InYI4 (space group #12); rVV10; highest zone-center phonon frequency of the computed cell: 169.1 cm⁻¹
PbHgCu2Se4 (space group #121); r2SCAN+SOC; N(E) within ~0.2 eV of E_F: 0.238 states/eV per atom
CuAuSn (space group P4/nmm); DFT (r2SCAN); V/N: 19 Å³ per atom
LuYLi2SeS3 (space group #6); DFT-PBEsol (remark: without LO-TO splitting); highest optical phonon frequency at Γ: 297 cm⁻¹
PdTeO3 (space group #11), +1% (001) biaxial strain; rVV10; V/N: 16 Å³ per atom
Ti4CoPd (space group P4/mmm); DFT-PBEsol; lowest zone-center optical phonon frequency (negative if imaginary): 110.4 cm⁻¹
SnBiInS (space group #160); DFT-PBEsol; ΔE_f: -0.1 eV/atom
PbSb2O6 (space group #12), keeping the PbV2O6 lattice; HSEsol; theoretical smallest direct gap: 2.295 eV
InCrO2 (space group R-3m); DFT-PBEsol; transverse elastic wave velocity in the polycrystal: 2.978 km s⁻¹; elastic-constant Debye temperature T_D: 426.2 K
VNbNiO6 (space group #1); DFT-PBEsol (remark: without LO-TO splitting); highest optical phonon frequency at Γ: 848 cm⁻¹
ordered Ga0.8In0.2 (space group #12); OFR2; ΔE_f: 0.0 eV/atom
Ba3Al2 (space group P-3m1); AM05; V/N: 40 Å³ per atom
Sc2Cu2STe3 (space group #5), under biaxial strain of +1.5% in the (100) plane, other dimensions fixed; DFT (r2SCAN); nearest-neighbor distance averaged over all atoms: 2.473 Å; shortest S–X distance (X in the first shell): 2.266 Å; distance from sulfur to the furthest atom in its first coordination sphere: 2.444 Å
SnAuLa (space group #186); OFR2; V/N: 26 Å³ per atom
In2BiSbTe6 (space group #8), under +2.25% shear between [100] and [010]; r2SCAN+D3(BJ); lowest zone-center optical phonon frequency (negative if imaginary): 35.80 cm⁻¹
CdAgPdHf (space group #216); r2SCAN+rVV10; V/N: 18 Å³ per atom
LiBa2RuO6 (space group Fm-3m); SOGGA; lowest zone-center optical phonon frequency (negative if imaginary): 113.3 cm⁻¹
Zr3Ta6B2C (space group C2/m); DFT-PBEsol; mass density: 11.78 g/cm^3; nearest-neighbor distance averaged over all atoms: 2.222 Å; lattice parameter a: 7.862 Å; lattice parameter b: 8.739 Å; c: 5.735 Å; conventional-cell β: 94.79 deg
PdKCsGe2 (space group #187), -1% (10-10) biaxial strain; DFT (r2SCAN); strain energy: 2.231 meV per atom; average of the two in-plane principal stresses (tension taken as positive): -0.860 GPa
wurtzite MgTe, P = 1 GPa; hybrid DFT (HSE06); theoretical band gap: 3.4 eV; vs expt.: MgTe (β, wurtzite, P63mc) at ambient pressure: band gap = 3.49 eV (direct)
CoFeSc3Mg (space group #139); DFT-PBEsol; transverse elastic wave velocity in the polycrystal: 3.136 km s⁻¹; elastic-constant Debye temperature T_D: 401.9 K
hexagonal FeInO3, P = 3 GPa; DFT (r2SCAN) (remark: not the ground state); lowest zone-center optical phonon frequency (negative if imaginary): 79.26 cm⁻¹
ilmenite-type TiZnO3, under uniaxial strain of +0.75% in the [0001] direction; DFT (LDA); theoretical band gap: 3.0 eV; vs expt.: unstrained TiZnO3 (R-3): band gap = 3.06 eV
Cu2AgAsTe4 (space group #31); DFT (LDA); N(E) within ~0.4 eV of E_F: 0.417 states/eV per atom